Q: What does MACE-MPA-0 (machine-learned potential) give for TiPtSe4 (space group P2/m) (remark: doubtful: it includes the strain energy of another functional's geometry)?
A: The enthalpy of formation is -0.7 eV/atom.

Q: What does GGA-PBEsol give for orthorhombic TiSi3O8 (space group No. 65)?
A: The enthalpy of formation is -2.8 eV/atom.

Task: estimate the PET-OMat-S (machine-learned potential) result for trigonal C3Si5 (space group No. 156).
Answer: enthalpy of formation 0.6 eV/atom

Q: What does GGA-PBEsol give for monoclinic Ta3CN2 (space group No. 8)?
A: The enthalpy of formation is -1.0 eV/atom.

Task: estimate the GGA-PBEsol result for tetragonal scandium aluminum nitride ScAlN2 (space group No. 123).
Answer: enthalpy of formation -1.8 eV/atom

Q: What does GGA-PBE give for trigonal InGa2BP4 (space group No. 156) (P3m1 chemical order, 30% hetero-pairs)?
A: The enthalpy of formation is -0.1 eV/atom.

Task: estimate the PBE+U result for orthorhombic iron osmium vanadium oxide FeOs2VO8 (space group No. 63).
Answer: enthalpy of formation -1.7 eV/atom

Q: What does revTPSS give for tetragonal intermetallic Al3Ni2 (space group No. 123) (remark: doubtful: it includes the strain energy of another functional's geometry)?
A: The enthalpy of formation is -0.5 eV/atom.
In experiments on Al3Ni2 (P-3m1), the formation enthalpy is -282.42 kJ/mol (298 K).

Q: What does WC give for rhombohedral CsLiClBr (space group No. 160)?
A: The enthalpy of formation is -1.9 eV/atom.

Q: What does GGA-PBE give for CrFeCuGa (space group P4mm)?
A: The enthalpy of formation is 0.2 eV/atom.

Task: estimate the r2SCAN meta-GGA result for cubic K2TaAsO6 (space group No. 225).
Answer: enthalpy of formation -2.2 eV/atom

Task: estimate the PBE+U result for orthorhombic cesium iron nickel fluoride CsFeNiF5 (space group No. 74).
Answer: enthalpy of formation -2.6 eV/atom

Q: What does GGA-PBEsol give for ScGaSi2O7 (space group C2)?
A: The enthalpy of formation is -2.8 eV/atom.

Task: estimate the GGA-PBEsol result for monoclinic SnGeSe2 (space group No. 8).
Answer: enthalpy of formation -0.3 eV/atom

Q: What does PET-MAD-S 1.6 (machine-learned potential) give for Ge4P2BrI (space group Cm)?
A: The enthalpy of formation is 0.1 eV/atom.

Q: What does DFT-LDA give for half-Heusler TiNiSi?
A: The enthalpy of formation is -0.9 eV/atom.